r2SCAN+rVV10 gives a ferroelectric o-phase (Pca21) Hf0.5Zr0.5O2 (001) layer between two grounded Mo (110) contacts (thickness 8 cation layers, ordered alloy, in-plane biaxial strain -2%, bcc-Mo strained to the film's lattice, single domain, abrupt interfaces, cubic fluorite as the polarization reference) (remark: not checked against measurements) a P_z(film center)/P_z(bulk) of 102 %.